| compound | system | functional | isotropic hyperfine parameter A_iso of ¹⁴N [MHz] | ¹⁴N anisotropic hyperfine constant b (A∥ = a + 2b) [MHz] | ¹⁴N nuclear quadrupole coupling constant [MHz] | spin density integrated over the atom's Voronoi cell [electrons] |
|---|---|---|---|---|---|---|
| wurtzite aluminum nitride | Be–C complex (Be_Al–C_N), charge -1, spin 1/2, about C3v symmetry, nucleus: N with 4 Al at 1.88 to 1.93 Å, 3.02 Å from the atom with the most spin, mean of 3 alike | PBEsol on HSE06 geometries | 5.21 | 1.89 | 0.07 | 0.036 |